First-principles data

According to r²SCAN, CuGaGeS4 in I-4 (temperature: 300) has a lattice thermal conductivity in its best direction at 300 K by the Boltzmann equation in r2SCAN of 15.68 W/(m K), a lattice thermal conductivity in its worst direction at 300 K by the Boltzmann equation in r2SCAN of 10.58 W/(m K), a ratio of the best direction's lattice thermal conductivity to the worst's at 300 K by the Boltzmann equation in r2SCAN of 1.48, a mean lattice thermal conductivity with one isotope of each element at 300 K by the Boltzmann equation in r2SCAN of 12.60 W/(m K), a mean width of the phonons, as a share of their frequency, at 300 K by the Boltzmann equation in r2SCAN of 1.6 % and a share of the lattice thermal conductivity that is tunnelling between modes at 300 K by the Boltzmann equation in r2SCAN of 1 %.
According to r²SCAN, cesium zinc antimonide (CsZnSb$_2$) in #14 (temperature: 300) has a lattice thermal conductivity in its best direction at 300 K by the Boltzmann equation in r2SCAN of 0.56 W/(m K), a mean lattice thermal conductivity with one isotope of each element at 300 K by the Boltzmann equation in r2SCAN of 0.40 W/(m K), a mean width of the phonons, as a share of their frequency, in r2SCAN at 300 K of 3.4 %, a share of the lattice thermal conductivity that is tunnelling between modes in r2SCAN at 300 K of 20 %, a share of the heat-carrying phonons' scattering that is by four-phonon collisions at 300 K by the Boltzmann equation in r2SCAN of 17 % and a free path beyond which half of the heat is carried at 300 K by the Boltzmann equation in r2SCAN of 10.2 nm.
At the r²SCAN level, lanthanum zinc titanium oxide (La$_2$ZnTiO$_6$) in #14 (temperature: 300, grain: 20) shows a lattice thermal conductivity in its best direction at 300 K by the Boltzmann equation in r2SCAN of 3.72 W/(m K), a mean lattice thermal conductivity with one isotope of each element at 300 K by the Boltzmann equation in r2SCAN of 3.26 W/(m K), a share of the heat-carrying phonons' scattering that is by four-phonon collisions at 300 K by the Boltzmann equation in r2SCAN of 6 % and a free path beyond which half of the heat is carried at 300 K by the Boltzmann equation in r2SCAN of 33.1 nm.
According to r²SCAN, NaAg2BiO4 in P2/c (temperature: 300) has a lattice thermal conductivity in its best direction at 300 K by the Boltzmann equation in r2SCAN of 1.40 W/(m K), a lattice thermal conductivity in its worst direction at 300 K by the Boltzmann equation in r2SCAN of 0.88 W/(m K), a ratio of the best direction's lattice thermal conductivity to the worst's at 300 K by the Boltzmann equation in r2SCAN of 1.59, a mean lattice thermal conductivity with one isotope of each element at 300 K by the Boltzmann equation in r2SCAN of 1.06 W/(m K), a mean width of the phonons, as a share of their frequency, in r2SCAN at 300 K of 5.7 % and a share of the lattice thermal conductivity that is tunnelling between modes in r2SCAN at 300 K of 25 %.